formula & symmetry & theory & result \\
\hline
AlLa3Se6 & Cmc2_1 & the study of doping limits (r²SCAN, against HSE06's band edges) & n-type dopability limit below the conduction-band minimum (CBM) -0.03 eV; Fermi-level limit for hole doping, measured upward from the top of the valence band 0.26 eV; minimum of the electron and hole doping limits -0.03 eV \\
AgAlTeS & Cc & the study of doping limits (r²SCAN, against HSE06's band edges) & n-type dopability limit below the conduction-band minimum (CBM) 1.05 eV; Fermi-level limit for hole doping, measured upward from the top of the valence band 0.10 eV; minimum of the electron and hole doping limits 0.10 eV \\
Cu2Al2TeS3 & C2 & the study of doping limits (r²SCAN, against HSE06's band edges) & n-type dopability limit below the conduction-band minimum (CBM) 1.03 eV; Fermi-level limit for hole doping, measured upward from the top of the valence band 0.19 eV \\
triclinic Mo2Ag2O7 & - & the study of doping limits (r²SCAN, against HSE06's band edges) & n-type dopability limit below the conduction-band minimum (CBM) 1.14 eV \\